Formula, Space group, System, Functional, Remark, Result
copper indium telluride (CuInTe₂), No. 12, -, RPBE, -, mean density of states in a window of roughly ±0.2 eV centred on E_F 0.659 states/eV per atom; average Fermi velocity 5.630 10⁵ m/s
Ta₂VN₃ (tantalum vanadium nitride), No. 174, "uniaxial ε_[11̄00] = +1.6%, ε_⊥ = 0", PBEsol, doubtful, mean density of states in a window of roughly ±0.2 eV centred on E_F 0.194 states/eV per atom
hcp Nb, P63/mmc, -, PBE, -, mean density of states in a window of roughly ±0.2 eV centred on E_F 1.409 states/eV per atom
Pt₃NiGe₂Si₂, No. 6, -, PBE, -, mean density of states in a window of roughly ±0.2 eV centred on E_F 0.299 states/eV per atom
copper antimony diselenide (CuSbSe₂), No. 99, -, rev-vdW-DF2, -, mean density of states in a window of roughly ±0.2 eV centred on E_F 0.241 states/eV per atom; average Fermi velocity 9.173 10⁵ m/s
Ga₂CO, No. 156, under uniaxial strain of -1.5% in the [112̄0] direction, PBE, -, mean density of states in a window of roughly ±0.2 eV centred on E_F 0.117 states/eV per atom
Mn-Fe-Co-Ni compound MnFeCoNi, No. 38, lattice fixed to that of MnFeCoPd, PBEsol, -, mean density of states in a window of roughly ±0.2 eV centred on E_F 1.006 states/eV per atom; spin polarization near the Fermi level -64.87 %; maximum spin magnetic moment on a single atom 3.489 μB
C15 KBi₂, -, -, r²SCAN, doubtful, mean density of states in a window of roughly ±0.2 eV centred on E_F 0.610 states/eV per atom